Simulation summary

| formula | symmetry | theory | result |
|---|---|---|---|
| Cu2SiO4 | I4_1/amd | r2SCAN+U | mass per unit volume 5.07 g/cm³; energy above the lowest-energy combination of other phases 52 meV per atom |
| YAuF6 | C2/m | r2SCAN+rVV10 | mass per unit volume 6.13 g/cm³; energy above the lowest-energy combination of other phases 4 meV per atom; E_coh 4.54 eV per atom |
| Dy2MgS4 | Pbam | r2SCAN | E_f -2.15 eV per atom |
| Ge2C | C222 | r2SCAN | mass per unit volume 4.64 g/cm³; energy above the lowest-energy combination of other phases 112 meV per atom; E_coh 5.01 eV per atom; total density of states (TDOS) at EF 0.03 per eV per atom |
| CuBeO2 | P4_2/mmc | r2SCAN+U+rVV10 | V/N 8.7 Å³/atom |
| FeScAlVN4 | Pc | r2SCAN | V/N 10.4 Å³/atom |
| VHBr | Pmmn | r2SCAN+rVV10 | shear elastic modulus 18 GPa; elastic modulus 46 GPa |
| Cu2C | Cmmm | r2SCAN | E_f 0.53 eV per atom |
| BaTa3Zn5 | P-3m1 | r2SCAN | mass per unit volume 8.75 g/cm³; energy above the lowest-energy combination of other phases 52 meV per atom; E_coh 3.82 eV per atom; total density of states (TDOS) at EF 0.59 per eV per atom |
| Pb2Tc3O8 | P2/m | HSE06 | net magnetic moment μ 0.00 μB per atom |
| CuMgV2O6 | Pna2_1 | r2SCAN+U | mass per unit volume 4.58 g/cm³; energy above the lowest-energy combination of other phases 28 meV per atom |
| K3OsNb2O9 | P-3m1 | r2SCAN | net magnetic moment μ 0.00 μB per atom |
| GeSi2P4 | C2 | r2SCAN+rVV10 | calculated VBM–CBM gap 0.24 eV |
| Cu3MoO6 | P-1 | r2SCAN | E_f -1.28 eV per atom |
| platinum(III) oxide (Pt2O3) | P2/m | r2SCAN | mass per unit volume 12.59 g/cm³; energy above the lowest-energy combination of other phases 105 meV per atom; E_coh 4.46 eV per atom; total density of states (TDOS) at EF 0.08 per eV per atom |
| NaZnP | P6_3/mmc | r2SCAN | E_f -0.55 eV per atom |